DFT results

Within revTPSS, RbPbSbBr4Cl2 [C2] (remark: doubtful) is found to have a hole conductivity effective mass (directional harmonic mean) of 3.946 m_0.